Computed values

We ran PBEsol on r2SCAN geometries on Auᵢ diffusion in molybdenum mononitride (No. 62) (lattice constants b < c < a) (remark: not checked against measurements; the perfect host can distort, which makes this less sure) and found that its migration barrier E_m (∥ [010]) is 3.44 eV, its upper-bound migration barrier for diffusion in the (100) plane is 3.70 eV, its upper bound on the migration barrier for three-dimensional diffusion is 4.58 eV, its formation energy of the highest transition state for Au migration, referenced to bulk Au is 12.52 eV, its true interstitial energy above the ground-state configuration on a host lattice site is 2.21 eV and its interstitial migration energy E_m along a path that never takes a substitutional site is 1.74 eV.

When the reaction cyclo[C(CH2CH3)CH2CH2CHCH]* → EtCpH* + H* on Al-terminated Ni2Al3(10-11) (EtCpH: 1-ethylcyclopentadiene) is calculated with harmonic transition-state theory on rev-vdW-DF2 (remark: this method missed its lab check on barriers), the log10 of the forward rate constant in s⁻¹ at 200 °C is 2.8, the log10 of the forward rate constant in s⁻¹ at 300 °C is 4.6, the log10 of the forward rate constant in s⁻¹ at 400 °C is 5.9 and the lg(k_rev/s⁻¹) at 300 °C, site-normalised, unit coverages is 3.5.

When a Ga atom (bonded to 5 O; 4.00 Å from the defect) at an O vacancy (charge 0; the missing O was bonded to 1 In and 2 Ga; nearest metals Ga at 1.8 Å, In at 1.8 Å, Ga at 2.6 Å, Ga at 3.3 Å and Ga at 3.3 Å) in amorphous mixed oxide of indium, gallium and zinc in the atomic proportions 1:4:1 is calculated with DFT-r2SCAN (remark: such values missed their lab check; a learned potential made the glass), the quadrupole interaction constant C_Q of the ⁷¹Ga nucleus is 12.4 MHz and the electric-field-gradient (EFG) asymmetry η is 0.77.

We ran PBEsol on HSE06 geometries on Hf on Al's site next to Sc on Al's site in wurtzite AlN (P63mc) (charge 0, spin 1/2, about C1 symmetry, nucleus: Al with 4 N at 1.84 to 1.91 Å, 3.14 Å from the atom with the most spin) (remark: the isotropic part lacks core polarization) and found that its isotropic component of the aluminum-27 hyperfine interaction is 20.6 MHz and its ²⁷Al anisotropic hyperfine constant b (A∥ = a + 2b) is 0.73 MHz.

We ran DD-PBE0 on HSE06 geometries on nickel incorporated on the lanthanum sublattice in hexagonal lanthanum(III) oxide (charge -2, spin 1/2, about C1 symmetry, nucleus: Ni with 3 O at 1.94 to 2.10 Å and 2 La at 3.00 to 3.02 Å, part of the defect and with the most spin) (remark: transition-metal guests' couplings missed their lab check; the orbital term is left out, and may be large) and found that its b(⁶¹Ni) (A∥ = a_iso + 2b) is 75.6 MHz.

When one He atom in glassy MgSiO₃ (at one cell's bottleneck, in a ring of 3 Mg, 1 Si and 4 O atoms, centred 2.02 Å from the nearest atom of the undisturbed glass, closest contact He to O 2.15 Å) is calculated with rev-vdW-DF2 on r2SCAN+rVV10 geometries (remark: not checked against measurements; a learned potential made the glass), the permeation barrier (highest point on the lowest-barrier path through the glass, relative to the free gas) is 0.86 eV and the migration energy E_m (deepest site to the peak of the lowest-barrier path across the glass) is 0.82 eV.

When Ce-alloyed polar Pca2₁ ZrO₂ with Ce on 6.25% of cation sites ((111) film with ε_xx = ε_yy = +1% in the film plane, one Zr₃₀Ce₂O₆₄ SQS supercell, homogeneous reversal via space group Pbcm, O atoms traversing the cation planes) is calculated with r2SCAN+rVV10, the V‡ per cation site is 34.15 Å3 and the calculated band gap (at the transition state) is 2.35 eV.

We ran DFT-r2SCAN on the 11 O atoms (those within 4 Å of the defect) at interstitial H (charge -1; as H on metal; nearest metals Zn at 1.6 Å, Zn at 1.7 Å, Zn at 3.2 Å, Zn at 3.2 Å and Zn at 3.2 Å) in amorphous In-Zn-O with In:Zn = 1:2 (remark: not checked against measurements; a learned potential made the glass; usually not the lowest form at this charge; without the cell's charged background, about 0.2 eV higher per unit of positive charge) and found that its average defect-induced change in the initial-state O 1s binding energy of the same atoms is -0.15 eV.